Calculated properties

compound & system & theory & remark & net number of Al atoms deposited per unit area per cycle at 200 °C [atoms/nm²] & net number of Co atoms deposited per unit area per cycle at 200 °C [atoms/nm²] \\
\hline
Co$_{2}$(CO)$_{8}$/Al(CH$_{3}$CH(CH$_{2}$)CH$_{3}$)3 thermal ALD process for CoAl on Al/Co-terminated CoAl(110) & doses: 10 Pa for 2 s then 100 Pa for 10 s, with 5 s purges & a mean-field microkinetic model on r2SCAN+rVV10//rev-vdW-DF2 (worse than guessing on published processes) & this model missed its lab check; growth from the precursor alone may be false; the model has no sink for the precursor's carbon, so any that stays limits growth; the slab's lower magnetic state isn't used; unlimited, CVD-like growth from an endless supply of gas, off the film's composition, with solid C favoured; may be a numerical spike & 0.85 & 280 \\